Simulation summary

Q: What does GGA-PBEsol give for Na2InRhCl6 [R3, #146] (at the lattice parameters of Na2LiRhCl6)?
A: The largest single-site spin moment (m_max) is 1.522 Bohr magnetons.

Task: estimate the PET-OMAD-S (machine-learned potential) result for Mg2Cd2HgSeTe4 [Cm, #8].
Answer: transverse wave speed c_T in a polycrystalline solid 1.489 km/s and Debye temperature from elastic wave velocities 156.2 K

Q: What does PBEsol+SOC give for LaZn [Pm-3m, #221] (at the lattice parameters of LuZn)?
A: The electronic density of states near the Fermi level (within about 0.2 eV) is 0.836 states/eV per atom and the average band velocity magnitude at E_F is 5.691 10⁵ m/s.

Task: estimate the r²SCAN result for Ag2CdHfSe2Te2 [Fmm2, #42].
Answer: E_form -0.57 eV atom⁻¹

Task: estimate the HISS+SOC result for MoRu2Ag [P4/mmm].
Answer: electronic density of states near the Fermi level (within about 0.2 eV) 0.879 states/eV per atom and average band velocity magnitude at E_F 4.771 10⁵ m/s

Q: What does HSEsol+SOC give for Zn2Ge2Bi3As [C2]?
A: The volume is 28.4 Å³/atom.

Task: estimate the LDA result for FrYO2 [P63/mmc].
Answer: calculated E_g 2.60 eV

Q: What does GGA-PBEsol give for TaTiHf2Nb2Si4 [P2/m]?
A: The longitudinal wave speed c_L in a polycrystal is 6.156 km/s, the transverse wave speed c_T in a polycrystalline solid is 3.665 km/s and the Debye temperature from elastic wave velocities is 479.0 K.